DFT results

Formula; Case; Functional; Remark; E_seg (layer 6 → top layer), negative if favorable [eV]; Subsurface segregation energy from layer 6 to layer 2, negative if favored [eV]; Layer-6-to-layer-4 segregation energy, negative values favour segregation [eV]
clean InN(10-10); neutral Sb atom on N's site, 1.61 nm² cell; r2SCAN+rVV10; this method missed its lab check; -3.60; -1.34; -0.12